Calculated properties

francium platinum fluoride FrPtF6 (space group R-3m, no. 166), -1% biaxial strain in the (0001) plane by PET-MAD-S 1.6 (machine-learned potential) (remark: doubtful: it relaxed to a cell whose proportions differ from the given one's by over 8%) -> lowest Γ-point phonon frequency excluding acoustic modes (imaginary reported as negative) 64.59 cm-1
calcium indium iron fluoride CaInFeF6 (space group P3m1, no. 156) by SevenNet-0 (machine-learned potential) -> lowest Γ-point phonon frequency excluding acoustic modes (imaginary reported as negative) -126.9 cm-1
NaTaSe2 (space group P-6m2) by DFT (PBEsol) -> formation enthalpy -0.94 eV atom⁻¹
Zn2Hg2Se2STe (space group Pm, no. 6) by rVV10+U -> energy relative to the composition-weighted average of Hg4Se2STe and Zn4Se2STe in their Pm forms 8.042 meV per atom
barium zirconium niobium oxide Ba2ZrNbO6 (space group Fm-3m, no. 225) by DFT (PBEsol) -> formation enthalpy -3.16 eV atom⁻¹
potassium scandium telluride KScTe2 (space group P-3m1, no. 164) by HSE06 hybrid DFT -> computed Eg (direct) 2.066 eV
Cu5Ga intermetallic (space group Cmmm, no. 65), +1% biaxial strain in the (001) plane by r2SCAN meta-GGA -> longest Cu bond length in the first coordination shell 2.598 Å, lattice strain perpendicular to the (001) planes -1.313 %
magnesium zinc telluride Mg4ZnTe5 (space group I-4m2, no. 119) by SCAN+rVV10 -> formation enthalpy -0.85 eV atom⁻¹